Simulation summary

Q: What does r2SCANh, of the electrons alone, at long wavelengths give for triclinic Ag3Cu3P2S8 (space group P1)?
A: The birefringence is 0.071 and the refractive index is 2.584.

Q: What does r2SCAN give for Ni3As2 (space group P-4m2)?
A: The volume is 13.7 Å³/atom.

Q: What does r2SCAN+rVV10 give for hexagonal ordered Ga0.5Al0.5Te (space group P-6m2)?
A: The density is 4.74 g/cm³, the energy above competing phases is 14 meV/atom and the cohesive energy is 3.37 eV/atom.

Q: What does r2SCAN give for monoclinic Ti3CN2 (space group C2/m)?
A: The shear modulus is 206 GPa and the Young's modulus is 497 GPa.

Q: What does DD-RSH-CAM with spin-orbit coupling give for tetragonal AgAl3As2Te2 (space group P-4m2)?
A: The calculated excess of the least direct gap over the band gap by DD-RSH-CAM is 0.02 eV.

Q: What does r2SCAN give for monoclinic K3NaRu2O8 (space group C2/c)?
A: The largest atomic moment is 0.79 μB, the magnetisation is 0.00 T and the lead of parallel spins over the best other order is -7 meV per magnetic atom.

Task: estimate the r2SCAN result for tetragonal Ga2TeS2 (space group I41md).
Answer: static dielectric constant 8.4

Q: What does r2SCAN+rVV10 give for Ca3SbN (space group Pm-3m)?
A: The lattice thermal conductivity in its best direction at 300 K by the Boltzmann equation in r2SCAN is 7.04 W/(m K).

Task: estimate the r2SCAN result for FeSb3 skutterudite.
Answer: shear modulus 51 GPa and Young's modulus 123 GPa

Task: estimate the r2SCAN result for orthorhombic KCu2NbS4 (space group Ama2).
Answer: net magnetic moment 0.00 μB/atom

Task: estimate the r2SCAN result for GaGe2Sb (space group R3m).
Answer: density 5.40 g/cm³, energy above competing phases 61 meV/atom, cohesive energy 3.34 eV/atom and states at Fermi level 0.02 per eV per atom

Task: estimate the r2SCAN result for orthorhombic RbSbTeO6 (space group Imma).
Answer: electronic permittivity by r2SCAN 3.41